GGA-PBEsol run on Zr2PtGe2 (C2/m) finished: electronic DOS in a window of about ±0.4 eV centered on the Fermi energy = 0.478 states/eV per atom, modulus of rigidity (Hill average) = 67.47 GPa, Young's modulus E in the Hill approximation = 177.3 GPa, Poisson's ratio ν_H in the Hill approximation = 0.314, longitudinal wave velocity of the polycrystalline aggregate = 5.043 km s⁻¹, S-wave velocity of the polycrystalline material = 2.627 km s⁻¹
PBEsol+SOC run on HfTiZr2Co2Si4 (C222) finished: electronic DOS in a window of about ±0.4 eV centered on the Fermi energy = 0.835 states/eV per atom, maximum spin magnetic moment on a single atom = 0.744 μ_B, maximum absolute local orbital moment = 0.028 μ_B
GGA-PBEsol run on In3Al2As5 (C2/m), neutral arsenic monovacancy (V_{As}) (site 1 of 3), 30-site supercell finished: electronic DOS in a window of about ±0.4 eV centered on the Fermi energy = 0.364 states/eV per atom
GGA-PBEsol run on La3GaO (P4/mmm) finished: electronic DOS in a window of about ±0.4 eV centered on the Fermi energy = 0.878 states/eV per atom
GGA-PBEsol run on Au4In3Sn3 (P3m1), platinum on the gold site (Pt_{Au}) (site 4 of 4), Pt doping level: 25% finished: electronic DOS in a window of about ±0.4 eV centered on the Fermi energy = 0.348 states/eV per atom
r²SCAN run on MgZr2Pd9 (P4/mmm), neutral zirconium antisite on the palladium site (Zr_{Pd}) (site 3 of 4), 24-site supercell finished: electronic DOS in a window of about ±0.4 eV centered on the Fermi energy = 0.421 states/eV per atom
HSE run on LaNb2Al4 (I4/mmm), tantalum on the niobium site (Ta_{Nb}), substitution level 1/8 finished: electronic DOS in a window of about ±0.4 eV centered on the Fermi energy = 0.549 states/eV per atom
GGA-PBEsol run on LuFe4Cu3O12 (Im-3), platinum on the copper site (Pt_{Cu}), substitution level 1/6 finished: electronic DOS in a window of about ±0.4 eV centered on the Fermi energy = 0.655 states/eV per atom, near-E_F spin polarization = -33.90 %, total magnetization of the cell = 11.77 μ_B, maximum spin magnetic moment on a single atom = 1.296 μ_B